First-principles data

Within GGA-PBE, C14 zirconium dialuminide is found to have a N(E) within ~0.4 eV of EF of 0.376 states/eV per atom.

MgCu2-type NaAu2 was studied in r²SCAN, where its N(E) within ~0.4 eV of EF equals 0.252 states/eV per atom.